When pyrite-type platinum diphosphide (Pa-3) is calculated with r2SCAN+rVV10, the ΔE_f is -0.80 eV atom⁻¹.
When SZO (R-3m) is calculated with r2SCAN meta-GGA, the ΔE_f is -3.28 eV atom⁻¹. Measurements on SrZrO3 (Pnma) find a formation enthalpy of -1778.2 kJ/mol (298 K).
When BiNi2AlO6 (P-3c1) is calculated with r2SCAN+U+rVV10, the ΔE_f is -1.68 eV atom⁻¹.
We ran r2SCAN+rVV10 on Cu5InTe4 (Pm) and found that its ΔE_f is -0.07 eV atom⁻¹.
We ran r2SCAN+rVV10 on HgZn2O3 (P21) and found that its ΔE_f is -1.19 eV atom⁻¹.
When SrCaLu2O5 (P21/m) is calculated with r2SCAN meta-GGA, the ΔE_f is -3.51 eV atom⁻¹.
We ran r2SCAN+rVV10 on WTe (P63/m) (non-spin-polarized) and found that its ΔE_f is -0.03 eV atom⁻¹.
We ran r2SCAN meta-GGA on BC3N (P3m1) and found that its ΔE_f is -0.47 eV atom⁻¹.